- rocksaline MgMoN₂: SevenNet-0 (machine-learned potential) formation energy from the elements -0.83 eV atom⁻¹